DFT results

r²SCAN+rVV10 predicts that the N$_2$O/AlN(10-10) adsorption system with a bare substrate (undissociated, 1.08 molecules/nm²) has a slab deformation energy of 0.77 eV, an adsorbate contribution to the deformation energy of 3.59 eV, an interaction energy between the distorted adsorbate and distorted surface of -6.13 eV, a nonlocal dispersion component of E$_{ads}$ of -0.19 eV, a zero-point vibrational energy difference upon adsorption of 0.04 eV and a highest harmonic wavenumber of the adsorbate of 1426 cm-1.
ωB97M-V//r²SCAN+rVV10 predicts that the reaction Zr* + 4 F* + 2 NMe3(g) → Zr vacancy + ZrF4(NMe3)2(g) at a top Zr atom (originally bonded to 6 F) on β-ZrF4(100) (1.54 nm² cell) (remark: not checked against measurements) has a net reaction energy per atom removed of 1.28 eV.